r²SCAN0 gives YGaAlN3 (Cm) (Cm order with 29% unlike pairs) (remark: doubtful: it includes the strain energy of another functional's geometry) an energy relative to the Cm order with 57% unlike pairs of -0.503 meV/atom.